MgCdTe2 in I-42d, (110) surface, ending in MgCdTe2 over MgCdTe2 by r2SCAN+rVV10 → displacement of surface tellurium atoms away from the middle of the slab 0.22 Å, displacement of surface cadmium atoms away from the middle of the slab -0.58 Å, displacement of surface magnesium atoms away from the middle of the slab -0.54 Å
UPS(100) surface in P4/nmm, a half-occupied layer of UPS termination above UPS by DFT-r2SCAN → tensile surface stress τ averaged over in-plane directions 1.1 N/m